r2SCAN run on nickel copper selenide (Ni2CuSe6) [C2/m] (remark: doubtful: it relaxed to a cell whose proportions differ from the given one's by over 8%) finished: minimum optical phonon frequency ω_min at the Γ point (imaginary modes negative) = 50.10 cm^-1
SevenNet-l3i5 (machine-learned potential) run on CsRbK2Ca4P4 [I4mm] finished: minimum optical phonon frequency ω_min at the Γ point (imaginary modes negative) = 31.34 cm^-1
PET-OMat-S (machine-learned potential) run on Fe3PtNi4 [Pmmm] finished: minimum optical phonon frequency ω_min at the Γ point (imaginary modes negative) = 93.69 cm^-1
PBEsol run on AcInOTe2 [P4/nmm] finished: minimum optical phonon frequency ω_min at the Γ point (imaginary modes negative) = -30.61 cm^-1
PBEsol run on potarite (PdHg), under +3% shear between [100] and [001] finished: minimum optical phonon frequency ω_min at the Γ point (imaginary modes negative) = 122.1 cm^-1
r2SCAN run on sodium beryllium arsenide (NaBeAs) [P63/mmc], (10-10) plane strained biaxially by -1% finished: minimum optical phonon frequency ω_min at the Γ point (imaginary modes negative) = 70.10 cm^-1, average electronic part of the relative permittivity = 7.102, polarization-averaged long-wavelength refractive index = 2.665
PET-OMat-S (machine-learned potential) run on Ce3Co2Zn2 [C2/m] finished: minimum optical phonon frequency ω_min at the Γ point (imaginary modes negative) = 41.62 cm^-1
PET-OMat-S (machine-learned potential) run on Pd7Si [Fm-3m] finished: minimum optical phonon frequency ω_min at the Γ point (imaginary modes negative) = -81.20 cm^-1
SevenNet-0 (machine-learned potential) run on Zn2B2SiO7 [P-421m] finished: minimum optical phonon frequency ω_min at the Γ point (imaginary modes negative) = 42.55 cm^-1
HSE06 run on TaCu4Al3 [P4/mmm] finished: minimum optical phonon frequency ω_min at the Γ point (imaginary modes negative) = 84.81 cm^-1
PET-MAD-S 1.6 (machine-learned potential) run on Cd3ZnS3Se [P4/mmm] finished: minimum optical phonon frequency ω_min at the Γ point (imaginary modes negative) = -120.5 cm^-1
r2SCAN+D3(BJ) run on C4Cl3CoO4Ge [R3], P = 1.5 GPa finished: minimum optical phonon frequency ω_min at the Γ point (imaginary modes negative) = 71.20 cm^-1
LDA run on CSe2 (carbon diselenide) [P42/mnm], P = 2 GPa finished: minimum optical phonon frequency ω_min at the Γ point (imaginary modes negative) = 30.07 cm^-1
PET-OMAD-S (machine-learned potential) run on intermetallic SrMg5Ga2 [Immm] finished: minimum optical phonon frequency ω_min at the Γ point (imaginary modes negative) = 82.89 cm^-1
MACE-MPA-0 (machine-learned potential) run on Co3Ge2Te2 [R-3m] (remark: doubtful: it relaxed to a cell whose proportions differ from the given one's by over 8%) finished: minimum optical phonon frequency ω_min at the Γ point (imaginary modes negative) = -107.2 cm^-1
LDA run on intermetallic LiNbPtZn [F-43m] finished: minimum optical phonon frequency ω_min at the Γ point (imaginary modes negative) = 179.9 cm^-1